Simulation summary

r2SCAN+rVV10 predicts that the etch step (*N)2SiF2 + HCl(g) + NH3(g) → (*N)SiClF2 + *NH + NH3(g) (HCl breaking the Si-N back bond, with NH3 as the proton's relay; once the site has reacted with 1 HF; the site also has a dative bond to *NH2) on NH2/NH-terminated β-Si3N4(0001) (6.0 NH2/nm², 6.0 NH/nm²) (lateral cell size: 1.50 nm²) (remark: a proton is already shared or passed in the adsorbed state) has a zero-point correction to the co-adsorption energy of both molecules before reaction of 0.25 eV.
r2SCAN+rVV10 gives the etch step (*O)3Si(OH) + HCl(g) + H2O(g) → (*O)3SiCl + H2O(g) + H2O(g) (HCl replacing OH, with H2O as the proton's relay) on amorphous SiO2 (4.1 OH/nm²) (Si site, starting Si-O bonds (Å): 1.59, 1.61, 1.64, 1.65, cell 1.45 nm²) (remark: a proton is already shared or passed in the adsorbed state; one patch of a glass that a learned potential made; one site of one small amorphous model; the surface is metastable, as it has a lower form) a zero-point correction to the co-adsorption energy of both molecules before reaction of 0.14 eV.
r2SCAN+rVV10 predicts that the etch step (*Si)Si(OH)3 + H2O(g) + NH3(g) → *SiH + NH3(g) + Si(OH)4(g) (H2O breaking the last Si-Si back bond, with NH3 as the proton's relay; once the site has reacted with 2 H2O) on Si(110) surface with each topmost Si atom bonded to one H atom (lateral cell size: 1.25 nm²) has a zero-point correction to the co-adsorption energy of both molecules before reaction of 0.19 eV.
r2SCAN+rVV10 gives the etch step *Hf + *OH + HF(g) + NH3(g) → *Hf-F + H2O(g) + NH3(g) (HF turning OH into H2O, with NH3 as the proton's relay) on amorphous HfO2 (6.7 OH/nm²) (in-plane supercell area: 1.19 nm2) (remark: one patch of a glass that a learned potential made) a zero-point correction to the co-adsorption energy of both molecules before reaction of 0.17 eV and a zero-point correction to the reaction energy (from the separated reactants to the separated products) of 0.02 eV.